{"formula": "NaInSeTe", "sg": "#160", "xc": "GGA-PBEsol", "E_form [eV/atom]": -0.57}
{"formula": "WNi2", "sg": "#191", "xc": "r²SCAN", "ρ [g/cm³]": 13.82, "mean NN distance [Å]": 2.408, "cell length a [Å]": 4.063, "c lattice constant [Å]": 2.532, "avg. NN distance at the W site (14 neighbors) [Å]": 2.647}
{"formula": "RuTeSe", "sg": "Pmn21", "xc": "r²SCAN", "lowest zone-center optical phonon frequency (negative if imaginary) [cm⁻¹]": 112.8, "mean phonon thermal conductivity κph at a temperature of 300 K [W/(m·K)]": 20.84, "average κL at room temperature (isotopically pure) [W/(m·K)]": 23.83}
{"formula": "Ga3P2As", "sg": "#21", "xc": "HSE", "cell length a [Å]": 5.536, "b-axis lattice constant [Å]": 16.61, "c lattice constant [Å]": 5.537, "ρ [g/cm³]": 4.516, "mean NN distance [Å]": 2.385, "mean interatomic distance between gallium and its 4 nearest neighbouring atoms [Å]": 2.398}
{"formula": "BaZnCuSi", "sg": "#160", "xc": "vdW-DF", "cell volume per atom [Å3/atom]": 24.0}
{"formula": "TaRhPtMn", "sg": "#119", "xc": "optB88-vdW", "magnetization M [Bohr magnetons per atom]": 0.00}
{"formula": "W2GaC", "sg": "R3m", "xc": "r²SCAN", "remark": "without LO-TO splitting", "highest-frequency Γ mode without LO–TO splitting [cm⁻¹]": 680}
{"formula": "TiRhCo2", "sg": "#139", "case": "at p = 4.5 GPa", "xc": "PBEsol+DMFT", "highest long-lived on-site d-electron moment in the paramagnetic (PM) phase [Bohr magnetons]": 0.370, "maximum short-time (τ = 0) d-shell moment [Bohr magnetons]": 1.600, "quasiparticle mass renormalisation": 1.535}
{"formula": "SbGa3Se4TeS", "sg": "#8", "xc": "GGA-PBEsol", "remark": "doubtful", "electron effective mass m* [m_0]": 0.62}
{"formula": "ordered CaZn0.5Cd1.5GaAl", "sg": "#5", "case": "strained +0.75% in shear between [001] and [010]", "xc": "N12", "density of states N(E) averaged over approximately EF ± 0.2 eV [states/eV per atom]": 0.318, "E_strained − E_unstrained [meV atom⁻¹]": 0.124, "shear stress [GPa]": 0.258}
{"formula": "TaNbNi2Ga2", "sg": "P-4m2", "xc": "HSE", "cell volume per atom [Å3/atom]": 15.4}
{"formula": "ScZrAu6", "sg": "#123", "xc": "r²SCAN", "cell volume per atom [Å3/atom]": 18.6}
{"formula": "Rb2TeI6", "sg": "Fm-3m", "xc": "EV93", "calculated direct band gap [eV]": 1.830}
{"formula": "SnHfO3", "sg": "Pm-3m", "xc": "RPA@r2SCAN", "total energy with respect to the R3m structure [meV atom⁻¹]": 155.7}
{"formula": "1T-TaSe2", "sg": "#164", "xc": "r2SCAN+D3(BJ)", "density of states N(E) averaged over approximately EF ± 0.4 eV [states/eV per atom]": 0.473}
{"formula": "CaAgGaAl2", "sg": "#107", "xc": "WC", "E_form [eV/atom]": -0.38}
{"formula": "Y3CuSnS7", "sg": "P63", "xc": "HSE12s", "calculated direct band gap [eV]": 2.645}
{"formula": "Ga3PAsSb", "sg": "#8", "xc": "SevenNet-0 (machine-learned potential)", "E_form [eV/atom]": -0.27}
{"formula": "IrAsTe", "sg": "#31", "case": "(100) biaxial strain, ε = +2%", "xc": "rSCAN", "cell volume per atom [Å3/atom]": 21.3}
{"formula": "HfNb2O4", "sg": "#141", "xc": "r2SCAN+D3(BJ)", "remark": "doubtful: this method may have relaxed the cell to another structure than the given one", "cell volume per atom [Å3/atom]": 11.0}
{"formula": "Hf2W3VC6", "sg": "#156", "xc": "GGA-PBEsol", "cell volume per atom [Å3/atom]": 10.6}
{"formula": "HfAuAl", "sg": "#187", "xc": "RPA@r2SCAN", "E_form [eV/atom]": -0.52}
{"formula": "Ba6ZrO8", "sg": "#225", "xc": "SOGGA", "one-third of the trace of the high-frequency dielectric tensor": 4.012, "n_avg (long-wavelength limit, mean over directions)": 2.003, "birefringence (ne − no)": 0.000}
{"formula": "LiScRhSb", "sg": "F-43m", "xc": "DFT-LDA", "cell volume per atom [Å3/atom]": 15.7}
{"formula": "Mo2N", "sg": "#166", "measured": "Mo2N (phase not stated): formation enthalpy -19.5 kcal/mol, or -0.2819 eV/atom (298 K)", "xc": "RPA@r2SCAN", "E_form [eV/atom]": -0.25}
{"formula": "InGaTe", "sg": "P3m1", "xc": "r²SCAN", "density of states N(E) averaged over approximately EF ± 0.2 eV [states/eV per atom]": 0.305, "average electron speed at the Fermi level [10⁵ m/s]": 8.125}
{"formula": "MgSc2HfO6", "sg": "R3", "xc": "HISS", "calculated direct band gap [eV]": 7.367}
{"formula": "LaY2Fe3Si6", "sg": "#12", "xc": "r²SCAN", "E_form [eV/atom]": -0.52}
{"formula": "Mg6Al2N", "sg": "#225", "xc": "PET-OMAD-S (machine-learned potential)", "E_form [eV/atom]": -0.18}
{"formula": "Hf3Ti2In", "sg": "#65", "case": "at p = 6 GPa", "xc": "PET-MAD-S 1.6 (machine-learned potential)", "remark": "without LO-TO splitting", "highest-frequency Γ mode without LO–TO splitting [cm⁻¹]": 225}
{"formula": "Cu2HgSnSe3Te", "sg": "#8", "xc": "HISS+SOC", "remark": "doubtful", "calculated direct band gap [eV]": 0.481}
{"formula": "CdSnZn2Te4", "sg": "#82", "case": "+1.5% axial strain along [001] at fixed cross-section", "xc": "r²SCAN", "remark": "without LO-TO splitting", "highest-frequency Γ mode without LO–TO splitting [cm⁻¹]": 166}